| Compound | Space group | Method | Result |
|---|---|---|---|
| In2Mg | I4/mcm, no. 140 | DFT (r2SCAN) | calculated VBM–CBM gap 0.00 eV |
| GeHfO3 | R3m | DFT (PBEsol) | formation enthalpy -2.59 eV/atom |
| Li2TlSbO4 | I-42m, no. 121 | hybrid DFT (HSE06) | frequency of the lowest Γ-point optical mode (negative values denote imaginary frequencies) 74.52 cm^-1 |
| LaAu2ZnGa | I-4m2, no. 119 | optB86b-vdW | calculated VBM–CBM gap 0.00 eV |